Calculated properties

W-site Y in amorphous WN, mean of the per-site values by r2SCAN meta-GGA (remark: a learned potential made the glass) -> Bader charge of Y 1.84 e, Bader region volume of the Y atom 12.2 Å^3, μ(Y) 0.0 Bohr magnetons, distance between Y and the closest atom 2.23 Å
Ru (space group P6_3/mmc), Y on Ru's site at the coherent twin boundary on (10-11) by r2SCAN meta-GGA -> Bader charge of Y on the tighter site in the fault plane 1.41 e, dNN(Y), tighter site in the fault plane 2.642 Å, yttrium Bader net charge away from the fault (bulk-like site) 1.47 e, shortest interatomic distance to Y at a site far from the fault 2.744 Å, relaxation volume at a bulk-like site far from the fault plane 10.0 Å^3
Cu (space group Fm-3m), Y on Cu's site at the intrinsic stacking fault on (111) by r2SCAN meta-GGA -> net atomic charge of Y from Bader analysis, site nearest the fault plane 1.52 e, distance between yttrium and its closest atom, for Y on the site nearest the fault plane 2.658 Å, yttrium Bader net charge away from the fault (bulk-like site) 1.51 e, shortest interatomic distance to Y at a site far from the fault 2.656 Å, relaxation volume at a bulk-like site far from the fault plane 16.7 Å^3
an extra Y atom in hydrogenated amorphous silicon nitride (SiN:H) with 20% H, charge +3, mean over cells' lowest sites by r2SCAN meta-GGA (remark: the glass is a bond-switching model) -> Bader charge of Y 2.19 e, total spin magnetic moment 0 Bohr magnetons
anatase TiO2, H_i–Y_Ti pair, charge 0, atom: Y with 6 O at 2.11 to 2.29 Å, part of the defect by r2SCAN meta-GGA -> Y Bader charge q (ground state) 2.23 e
NiSi (space group Pnma), Y diffusing by the vacancy mechanism, Ni sublattice, paired with V_Ni, lattice parameters b < a < c by r2SCAN meta-GGA -> Bader charge of Y in the lowest-energy configuration 1.60 e, Y magnetic moment in the lowest-energy configuration 0.0 Bohr magnetons, ΔV_rel (ground state) 13.0 Å^3, d_min(Y-Ni) in the lowest-energy configuration 2.58 Å, d_min(Y-Si) in the lowest-energy configuration 2.70 Å
cubic Y2O3 (space group Ia-3), interstitial H, charge +1, atom: Y with 6 O at 2.17 to 2.68 Å, 3.7 Å from the defect by r2SCAN meta-GGA -> Y Bader charge q (ground state) 2.20 e, change in Y Bader charge relative to the perfect crystal 0.00 e